intermetallic MgPt2Al (#139) by MACE-MPA-0 (machine-learned potential) → atomic volume 15.1 Å³/atom
MgCuGaSe3 (Cm) by PET-MAD-S 1.6 (machine-learned potential) (remark: without LO-TO splitting) → ω_max(Γ) 300 cm-1
BaLaNi2Bi2 (P-3m1) by SevenNet-0 (machine-learned potential) → heat of formation -0.59 eV atom⁻¹
thallium zirconium fluoride Tl2ZrF6 (#164) by vdW-DF2 → computed E_g 5.07 eV